* ordered SrMg0.5Zn0.5 (Fm-3m, No. 225): r²SCAN volume 33.1 Å³/atom
* Ta2Ge (I4/mcm, No. 140), (101) facet, 8.0 Å thin film: HISS electronic density of states near the Fermi level (within about 0.2 eV) 0.559 states/eV per atom
* SnSiC2 (R3m), Al substituting for Sn, 1 in 7: r2SCAN+D3(BJ) (remark: doubtful: it includes the strain energy of another functional's geometry) substitutional energy -1.87 eV
* SnSeO5 (C2/c): r2SCAN-L strong-absorption onset (α = 10 μm⁻¹) 3.903 eV, reflectivity R(λ = 589 nm) 10.43 %, n at 589 nm 1.954, k (589 nm) 0.000, n at 193 nm 1.930, k (193 nm) 0.649
* Hg3Zn2SeTe4 (Imm2, No. 44), (010) facet, 8.9 Å thin film: r²SCAN VBM depth below vacuum 5.15 eV
* cubic zirconium mononitride: HISS electronic density of states near the Fermi level (within about 0.4 eV) 0.253 states/eV per atom
* NiCuZnAl (P4mm), neutral Cu-on-Zn antisite, 32-atom cell, from the pure elements: PET-OMAD-S (machine-learned potential) formation enthalpy 0.29 eV
* Fe2ZnAl (I-4m2, No. 119), (100) facet, 7.2 Å thin film: GGA-PBEsol electron work function 4.59 eV
* MoSi2C3 (P6_3mc, No. 186), neutral silicon-on-molybdenum antisite defect, 48 atoms/cell: rev-vdW-DF2 electronic density of states near the Fermi level (within about 0.4 eV) 0.308 states/eV per atom
* In6Al7 (R-3m, No. 166), mercury on the indium site (16-fold site), substituted fraction x = 1/24: r²SCAN cell parameter a 5.670 Å, lattice constant c 29.29 Å, average bond length at the dopant site (16 nearest neighbors) 3.333 Å, per-atom volume change ΔV/V_0 0.130 %
* CoPt3Al4 (Im-3m, No. 229): r²SCAN E_form -0.91 eV per atom
* ZrPd2 (I4/mmm), neutral Zr vacancy, 27-atom cell: GGA-PBEsol electronic density of states near the Fermi level (within about 0.4 eV) 0.616 states/eV per atom
* Ge3Si2C3 (Fmm2), neutral Ge-on-Si antisite, 64-atom cell: HSE06 average outward movement of the atoms coordinating the defect site 0.078 Å, max. displacement of host atoms 0.084 Å
* Ca2YAu3 (Cmmm), (010) surface, 22.8 Å film: LDA (remark: doubtful: it includes the strain energy of another functional's geometry) surface energy per unit area 0.77 J/m2
* Fe7Rh (Im-3m, No. 229), neutral iron-site vacancy (next to 6 Fe and 2 Rh), 32 atoms/cell: GGA-PBEsol electronic density of states near the Fermi level (within about 0.4 eV) 0.970 states/eV per atom, spin polarization near E_F 9.56 %, net spin magnetisation per cell 68.86 μ_B, highest spin moment of any atom 2.553 μ_B
* CdSnAsSb (Cm): r²SCAN calculated energy gap 0.00 eV
* CaMg2Cu2 (I4/mmm, No. 139): PET-MAD-S 1.6 (machine-learned potential) compression modulus 49 GPa
* ordered Ta2.5Nb2.5W (C2/m, No. 12): MS-PBEl electronic density of states near the Fermi level (within about 0.4 eV) 1.128 states/eV per atom
* Co2NiTe6 (P-31m, No. 162): LDA compression modulus 68 GPa
* YGaSe2 (R-3m, No. 166), (11-20) facet, 4.0 Å thin film: HSE06 calculated E_g (direct) 2.553 eV
* Y4SeS2 (R-3m, No. 166), (11-20) facet, 7.7 Å thin film: HSE06 electronic density of states near the Fermi level (within about 0.2 eV) 0.567 states/eV per atom
* Sc3S4 (I4/mmm, No. 139), neutral sulfur-site vacancy (4-fold site), Sc-rich environment, 35 atoms per supercell: WC (remark: doubtful: it includes the strain energy of another functional's geometry) formation enthalpy 0.42 eV
* InSiTe3, neutral indium-site vacancy in a sheet, 30 atoms/cell: r2SCAN+D3(BJ) (remark: doubtful: the moment doesn't fit the electron count, so bands are partly filled on this k-mesh) net spin magnetisation per cell 2.06 μ_B, highest spin moment of any atom 0.152 μ_B
* Ag2Cu5 (I4/mmm, No. 139): r²SCAN calculated energy gap 0.00 eV
* Rb2MgMnF6 (Fm-3m, No. 225), indium on the magnesium site, substituted fraction x = 1/4: vdW-DF net spin magnetisation per cell 19 μ_B, highest spin moment of any atom 4.629 μ_B
* TiAl2 (I4_1/amd, No. 141), bismuth on the titanium site, substituted fraction x = 1/8: r²SCAN substitutional energy 3.88 eV
* BCTSe (Ama2, No. 40), vanadium on the tin site, substituted fraction x = 1/4: HISS (remark: doubtful) calculated width of the largest electronic gap close to E_F 1.337 eV [measured: undoped BaCu2SnSe4 (orthorhombic, Ama2): band gap = 1.72 eV]
* CsVSSe2 (P-1, No. 2), (010) facet, 6.6 Å thin film: r²SCAN highest spin moment of any atom 0.018 μ_B
* BaSiTe3 (P-1, No. 2), (100) facet, 5.6 Å thin film: HSE06 VBM depth below vacuum 5.41 eV
* Zr10Ga6N (P-31m, No. 162), (10-11) facet, 8.7 Å thin film: HSE06 calculated energy gap 0.00 eV
* CoPdNi2 (P4/mmm, No. 123): EAM (force field) (remark: without LO-TO splitting) ω_max(Γ) 288 1/cm
* MgCd3Ir4Rh4Al4 (P-43m, No. 215): TASK calculated energy gap 0.00 eV